DFT results

the reaction Mo((CH3)3CN)2Cl2(g) + 1/2 CH3OH(g) → Mo(s) + 2 CH3C(CH3)NH(g) + C2H4(g) + 1/2 CO(g) + 2 HCl(g) by ωB97M-V with measured sublimation enthalpies (remark: this method missed its lab check) → enthalpy of reaction at 298 K 2.00 eV
reaction Rh(EtCp)(cod)(g) + 81/2 O3(g) → Rh(s) + 15 CO2(g) + 81/2 O2(g) + 21/2 H2O(g), cod: 1,5-cyclooctadiene by CCSD(T) with measured sublimation enthalpies → enthalpy of reaction at 298 K -149.61 eV
the reaction Ru(acac)2(CO)2(g) + 9 O2(g) → Ru(s) + 12 CO2(g) + 7 H2(g), acac: acetylacetonate by ωB97M(2) with measured sublimation enthalpies (remark: the same calculation in ωB97M-V missed its lab check) → enthalpy of reaction at 298 K -36.55 eV